hydroxylated m-ZrO₂(1̄11) slab with 4.5 bridge-bonded OH per nm² of surface, surface Zr atom (bonded to 7 O, and to F of the adsorbate; 0.9 Å below the adsorbate-free surface's top heavy atom) beside reacted XeF2 (split into Xe (with no bond to the surface) and 2 × F (on Zr)), θ = 0.75 nm⁻²; r2SCAN ΔSCF on r2SCAN+rVV10 geometries (remark: its lab check passed, but had no case like this; its calibration, in a metal, may not carry over; other products may be lower; less sure for a transition metal in a compound); Zr 3d5/2 binding energy (referenced to the vacuum level of the adsorbate-free surface, calibrated to one measured line) 186.43 eV